According to r2SCAN meta-GGA, Fe$_{3}$Cr$_{3}$Si$_{2}$B (space group No. 189) has a shear modulus of 110 GPa and a Young's modulus of 273 GPa.
At the r2SCAN meta-GGA level, the (150) surface plane of titanium sesquioxide (Ti$_{2}$O$_{3}$) (space group No. 71) shows a surface energy per unit area of 1.25 J/m^2.
At the r2SCAN+rVV10 level, Ag$_{5}$S$_{3}$ (space group No. 38) shows a calculated density of 6.66 g/cc, a ΔE vs. competing phases of 24 meV per atom, an atomisation energy per atom of 3.22 eV atom⁻¹ and a total DOS at the Fermi energy of 0.10 per eV per atom.
According to r2SCAN meta-GGA, the (100) surface plane of MnTa$_{7}$C$_{8}$ (space group No. 225) has a surface energy per unit area of 1.49 J/m^2.
At the r2SCAN meta-GGA level, SrSnC (space group P21/c) shows a ΔH$_{f}$ of -0.47 eV atom⁻¹.
At the r2SCAN+rVV10 level, CuLa$_{2}$P$_{2}$O (space group No. 12) shows a cell volume per atom of 19.9 Å³ per atom.
According to r2SCAN meta-GGA, Co$_{2}$Fe$_{3}$Si$_{2}$ (space group No. 115) has a calculated density of 6.90 g/cc, a ΔE vs. competing phases of 109 meV per atom, an atomisation energy per atom of 4.93 eV atom⁻¹ and a total DOS at the Fermi energy of 0.43 per eV per atom.
According to HSE06 hybrid DFT, Al$_{5}$In$_{4}$Be$_{4}$LiSi$_{6}$N$_{20}$ (space group No. 7) has a calculated bandgap energy of 4.46 eV.
At the r2SCAN meta-GGA level, Th2BeSi (space group R3m) shows a compression modulus of 66 GPa.
According to r2SCAN meta-GGA, WTi$_{3}$N$_{6}$ (space group No. 10) (non-spin-polarized) has a calculated bandgap energy of 0.00 eV.
At the r2SCAN meta-GGA level, Ta2MoC2 (space group P4/mmm) shows a ΔH$_{f}$ of -0.58 eV atom⁻¹.
According to r2SCAN+U, Ti$_{3}$GaO$_{6}$ (space group No. 51) has a ΔH$_{f}$ of -2.94 eV atom⁻¹.
According to HSE06 hybrid DFT, PdSiTeO6 (space group P312) has a calculated bandgap energy of 3.53 eV.
According to r2SCAN meta-GGA, MgAuAs (space group Pnma) has a total magnetic moment per atom of 0.00 μB/atom.
According to r2SCAN+rVV10, Ir$_{2}$SnO$_{6}$ (space group No. 136) has a calculated density of 9.98 g/cc, a ΔE vs. competing phases of 71 meV per atom and an atomisation energy per atom of 5.21 eV atom⁻¹.
At the r2SCAN+rVV10 level, CsMn2SbBr2 (space group P-1) shows a calculated bandgap energy of 0.00 eV.